DFT results

* ZrPdBa2O6 (space group Fm-3m, No. 225): r²SCAN shifted to the HSE06 gap static index of refraction (electronic only) 2.35, electronic dielectric constant 5.52, n(589 nm) 2.48, Abbe number 12, direct absorption onset at α = 1 μm⁻¹ 2.95 eV, calculated E_onset − Eg 0.14 eV
* W3HfTl2O12 (space group R-3m, No. 166): r²SCAN shifted to the HSE06 gap static index of refraction (electronic only) 2.24, electronic dielectric constant 5.03, n(589 nm) 2.34, optical birefringence (λ → ∞) 0.039, optical anisotropy Δn (589 nm) 0.040, Abbe number 17
* HfLa2Cs2Se6 (space group C2/m, No. 12): r²SCAN+rVV10 shifted to the HSE06 gap static index of refraction (electronic only) 2.30, electronic dielectric constant 5.27, n(589 nm) 2.48, optical birefringence (λ → ∞) 0.159, optical anisotropy Δn (589 nm) 0.237, Abbe number 8.1
* CsPSeS2 (space group Immm): r²SCAN+rVV10 shifted to the HSE06 gap static index of refraction (electronic only) 2.13, electronic dielectric constant 4.54, n(589 nm) 2.26, optical birefringence (λ → ∞) 0.172, optical anisotropy Δn (589 nm) 0.201, direct absorption onset at α = 1 μm⁻¹ 2.62 eV
* Pa(SO4)2Br (space group P-3m1): r²SCAN shifted to the HSE06 gap+SOC static index of refraction (electronic only) 1.99, electronic dielectric constant 3.95, n(589 nm) 2.19, optical birefringence (λ → ∞) 0.270, optical anisotropy Δn (589 nm) 0.512, direct absorption onset at α = 1 μm⁻¹ 2.36 eV
* Sr2MgZn2Sn2(PO4)4 (space group P1): r²SCAN shifted to the HSE06 gap static index of refraction (electronic only) 1.90, electronic dielectric constant 3.61, n(589 nm) 2.05, optical birefringence (λ → ∞) 0.310, optical anisotropy Δn (589 nm) 0.603, direct absorption onset at α = 1 μm⁻¹ 2.76 eV
* Be3Rb4O5 (space group C2/c, No. 15): r²SCAN shifted to the HSE06 gap static index of refraction (electronic only) 1.64, electronic dielectric constant 2.69, n(589 nm) 1.66, optical birefringence (λ → ∞) 0.015, optical anisotropy Δn (589 nm) 0.018, Abbe number 47
* C-type RhP3O9 (space group Cc): r²SCAN shifted to the HSE06 gap static index of refraction (electronic only) 1.75, electronic dielectric constant 3.07, n(589 nm) 1.78, optical birefringence (λ → ∞) 0.051, optical anisotropy Δn (589 nm) 0.061, Abbe number 37